| Compound | System | Theory | Remark | Result |
|---|---|---|---|---|
| InGaZnO4 (amorphous) | O atom (bonded to 2 In and 1 Zn; 3.68 Å from the defect) at an O vacancy (charge 0; the missing O was bonded to 3 In; nearest metals In at 1.7 Å, In at 1.8 Å, In at 2.1 Å, Zn at 3.1 Å and In at 3.2 Å) | r²SCAN | not checked against measurements; a learned potential made the glass; with the core hole its sign may differ | initial-state O 1s binding-energy shift (relative to its element's mean in the defect-free film) -0.60 eV; initial-state O 1s binding-energy shift (relative to the same atom without the defect) -0.10 eV |
| amorphous In-Ga-Zn oxide (In:Ga:Zn = 5:1:6) | O atom (bonded to 2 In and 1 Ga; to 1 In, 1 Ga and 1 Zn without the defect; 3.82 Å from the defect) at an O vacancy holding two H (charge 0; as two H on metals; the missing O was bonded to 2 In and 1 Ga; nearest metals Ga at 1.8 Å, In at 2.1 Å, Zn at 3.0 Å, In at 3.2 Å and Zn at 3.4 Å) | r²SCAN | not checked against measurements; a learned potential made the glass; includes a lasting rearrangement of the glass; with the core hole its sign may differ | initial-state O 1s binding-energy shift (relative to its element's mean in the defect-free film) -0.09 eV; initial-state O 1s binding-energy shift (relative to the same atom without the defect) 0.06 eV |
| amorphous indium zinc oxide with an atomic In:Zn ratio of 1:3 | O atom (bonded to 1 In and 3 Zn; 3.40 Å from the defect) at an O vacancy holding one H (charge +1; as H on metal; the missing O was bonded to 1 In and 3 Zn; nearest metals Zn at 1.9 Å, Zn at 2.0 Å, In at 2.3 Å, Zn at 2.4 Å and Zn at 3.1 Å) | r²SCAN | not checked against measurements; a learned potential made the glass; without the cell's charged background, about 0.2 eV higher per unit of positive charge; with the core hole its sign may differ | initial-state O 1s binding-energy shift (relative to its element's mean in the defect-free film) 0.08 eV; initial-state O 1s binding-energy shift (relative to the same atom without the defect) 0.06 eV |
| amorphous In-Ga-Zn-O (In:Ga:Zn = 2:1:3) | O atom (bonded to 1 In and 3 Zn; 3.16 Å from the defect) at interstitial H (charge -1; as H on metal; nearest metals Zn at 1.6 Å, Zn at 1.7 Å, In at 2.9 Å, In at 3.1 Å and Zn at 3.3 Å) | r²SCAN | not checked against measurements; a learned potential made the glass; usually not the lowest form at this charge; without the cell's charged background, about 0.2 eV higher per unit of positive charge; with the core hole its sign may differ | initial-state O 1s binding-energy shift (relative to its element's mean in the defect-free film) -0.04 eV; initial-state O 1s binding-energy shift (relative to the same atom without the defect) -0.03 eV |
| amorphous In-Ga-Zn-O (In:Ga:Zn = 4:2:3) | O atom (bonded to 2 In and 2 Ga; to 2 In and 1 Ga without the defect; 3.41 Å from the defect) at an O vacancy (charge 0; the missing O was bonded to 1 In, 1 Ga and 1 Zn; nearest metals Ga at 1.5 Å, In at 1.7 Å, Zn at 2.3 Å, In at 3.2 Å and Zn at 3.4 Å) | r²SCAN | not checked against measurements; a learned potential made the glass; with the core hole its sign may differ | initial-state O 1s binding-energy shift (relative to its element's mean in the defect-free film) -0.03 eV; initial-state O 1s binding-energy shift (relative to the same atom without the defect) -0.08 eV |
| amorphous In-Ga-Zn-O (In:Ga:Zn = 3:1:2) | O atom (neighbours Ga at 1.88 Å (which has 3 O), Zn at 1.96 Å (4 O), In at 2.24 Å (5 O), Zn at 2.31 Å (4 O); 2.24 Å from the defect) at an O vacancy (charge 0; the missing O was bonded to 2 In, 1 Ga and 1 Zn; nearest metals Ga at 1.5 Å, In at 1.9 Å, Zn at 2.0 Å, In at 2.6 Å and Ga at 3.0 Å) | r²SCAN | not checked against measurements; a learned potential made the glass; with the core hole its sign may differ | initial-state O 1s binding-energy shift (relative to its element's mean in the defect-free film) 0.32 eV; initial-state O 1s binding-energy shift (relative to the same atom without the defect) 0.57 eV |
| In2O3 (amorphous) | O atom (bonded to 3 In; to 4 In without the defect; 2.74 Å from the defect) at an O vacancy (charge +2; the missing O was bonded to 3 In; nearest metals In at 2.5 Å, In at 2.7 Å, In at 2.8 Å, In at 2.9 Å and In at 3.6 Å) | r²SCAN | not checked against measurements; a learned potential made the glass; without the cell's charged background, about 0.2 eV higher per unit of positive charge; with the core hole its sign may differ | initial-state O 1s binding-energy shift (relative to its element's mean in the defect-free film) 0.16 eV; initial-state O 1s binding-energy shift (relative to the same atom without the defect) 0.23 eV |
| amorphous In-Ga-Zn-O (In:Ga:Zn = 2:1:1) | O atom (bonded to 3 In and 1 Ga; 3.41 Å from the defect) at an O vacancy holding one H (charge -1; as H on metal; the missing O was bonded to 3 In and 1 Zn; nearest metals Ga at 1.6 Å, In at 1.7 Å, In at 2.4 Å, Zn at 3.0 Å and In at 3.6 Å) | r²SCAN | not checked against measurements; a learned potential made the glass; metals trap two of the electrons, and in HSE06 such forms are almost never as stable as charge +1; without the cell's charged background, about 0.2 eV higher per unit of positive charge; with the core hole its sign may differ | initial-state O 1s binding-energy shift (relative to its element's mean in the defect-free film) -0.14 eV; initial-state O 1s binding-energy shift (relative to the same atom without the defect) 0.07 eV |
| amorphous indium zinc oxide with an atomic In:Zn ratio of 2:1 | O atom (bonded to 2 In and 1 Zn; 3.78 Å from the defect) at an O vacancy (charge 0; the missing O was bonded to 3 In; nearest metals In at 1.6 Å, In at 2.0 Å, In at 2.3 Å, In at 3.6 Å and In at 3.6 Å) | r²SCAN | not checked against measurements; a learned potential made the glass; it may ionize in a larger cell; with the core hole its sign may differ | initial-state O 1s binding-energy shift (relative to its element's mean in the defect-free film) -0.17 eV; initial-state O 1s binding-energy shift (relative to the same atom without the defect) -0.07 eV |
| amorphous In-Ga-Zn oxide (In:Ga:Zn = 1:3:6) | interstitial H (charge -1) | r²SCAN | not checked against measurements; a learned potential made the glass; without the cell's charged background, about 0.2 eV higher per unit of positive charge; with the core hole its sign may differ; some sites include a lasting rearrangement of the glass; most sites probably have a lower form | initial-state O 1s binding-energy shift (averaged over the O within 4 Å of the defect, relative to the same atoms without it, mean over 16 sites) -0.13 eV; initial-state O 1s binding-energy shift (averaged over the O within 4 Å of the defect, relative to the same atoms without it, lowest of 16 sites) -0.28 eV; initial-state O 1s binding-energy shift (averaged over the O within 4 Å of the defect, relative to the same atoms without it, highest of 16 sites) 0.13 eV |
| amorphous In-Ga oxide (In:Ga = 3:1) | O atom (of a hydroxyl; neighbours In at 2.12 Å (which has 5 O), In at 2.23 Å (6 O), In at 2.25 Å (6 O); H at 0.984 Å; 0.98 Å from the defect) at interstitial H (charge -1; as a hydroxyl; nearest metals In at 2.6 Å, In at 2.6 Å, In at 2.6 Å, In at 2.8 Å and In at 3.1 Å) | r²SCAN | not checked against measurements; a learned potential made the glass; it may ionize in a larger cell; metals trap two of the electrons, and in HSE06 such forms are almost never as stable as charge +1; includes a lasting rearrangement of the glass; without the cell's charged background, about 0.2 eV higher per unit of positive charge; with the core hole its sign may differ | initial-state O 1s binding-energy shift (relative to its element's mean in the defect-free film) 0.52 eV; initial-state O 1s binding-energy shift (relative to the same atom without the defect) 0.89 eV |
| amorphous In-Ga-Zn-O (In:Ga:Zn = 1:1:2) | O atom (bonded to 2 In, 1 Ga and 1 Zn; 3.67 Å from the defect) at interstitial H (charge +1; as a hydroxyl; nearest metals Ga at 2.4 Å, Ga at 2.6 Å, In at 2.8 Å, Zn at 3.1 Å and In at 3.3 Å) | r²SCAN | not checked against measurements; a learned potential made the glass; without the cell's charged background, about 0.2 eV higher per unit of positive charge; with the core hole its sign may differ | initial-state O 1s binding-energy shift (relative to its element's mean in the defect-free film) 0.46 eV; initial-state O 1s binding-energy shift (relative to the same atom without the defect) 0.20 eV |
| amorphous In-Ga-Zn oxide (In:Ga:Zn = 2:2:1) | O atom (bonded to 3 In and 1 Zn; 3.38 Å from the defect) at interstitial H (charge -1; as a hydroxyl; nearest metals In at 2.5 Å, In at 2.7 Å, Ga at 2.8 Å, In at 2.8 Å and In at 2.9 Å) | r²SCAN | not checked against measurements; a learned potential made the glass; metals trap two of the electrons, and in HSE06 such forms are almost never as stable as charge +1; without the cell's charged background, about 0.2 eV higher per unit of positive charge; with the core hole its sign may differ | initial-state O 1s binding-energy shift (relative to its element's mean in the defect-free film) 0.58 eV; initial-state O 1s binding-energy shift (relative to the same atom without the defect) 0.12 eV |